{"formula": "Q³ α-cristobalite SiO2(101) surface (4.9 SiOH nm⁻²)", "case": "band of the rock of CH2 bonded to two C (mixed with the Si-O stretch of OH bonded to Ir and Si; bend of CH bonded to two C and Ir; the 2nd highest in wavenumber of 5 such; one mode per cell) at the reacting site after the step O-H* + Ir(EtCp)(cod) → O-Ir(cod)* + EtCpH (cod = 1,5-cyclooctadiene), 1.6 nm² cell", "xc": "rev-vdW-DF2", "remark": "not checked against measurements; the product may have lower forms", "infrared intensity per cell for polarization perpendicular to the surface [km/mol]": 5.5}
{"formula": "Si(100)-(2×1)-H phase with all dimers doubly occupied as H–Si–Si–H", "case": "band of the wag of H bonded to two B (mixed with the bend of BH bonded to B and Si; wag of BH2 bonded to B; the higher in wavenumber of 2 such; one mode per cell) at the reacting site after the step Si-H* + B2H6 → Si-B2H5* + H2, 1.2 nm² cell", "xc": "r2SCAN+rVV10", "remark": "not checked against measurements; the product may have lower forms", "infrared intensity per cell for polarization perpendicular to the surface [km/mol]": 0.1}